According to MACE-MPA-0+D3(BJ) (machine-learned potential), a sheet of Zr2SSe3 (Cm) (1 layer) has a cleavage energy Ecl of 0.43 J/m^2.
At the PBE+D3(BJ) level, a sheet of PbI2 (P63mc) (3 layers) shows a cleavage energy Ecl of 0.20 J/m^2.
At the PBE+D3(BJ) level, a 2D slab of 1T-PtSe2 (P-3m1, trigonal) (1 layer thick) shows a cleavage energy Ecl of 0.65 J/m^2.
According to vdW-DF-cx, a sheet of 2H-TaS2 (P63/mmc) (2 layers) has a cleavage energy Ecl of 0.47 J/m^2.